Calculated properties

a mean-field microkinetic model on rev-vdW-DF2 (worse than guessing on published processes) predicts that Ru thermal ALD on a substrate of Ru(0001) (pulse sequence: Ru(1,5-COD)(CO)<sub>3</sub>, O<sub>2</sub>, H<sub>2</sub>) (doses: 10 Pa for 2 s then 100 Pa for 10 s then 100 Pa for 10 s, with 5 s purges, cod: 1,5-cyclooctadiene) (remark: this model missed its lab check; the model has no sink for the precursor's carbon, so any that stays limits growth; no growth of Ru, with solid RuO2 favoured; that may be false, as this functional puts deposition too far uphill) has a net Ru loading per cycle at T = 100 °C of 0.00 atoms/nm².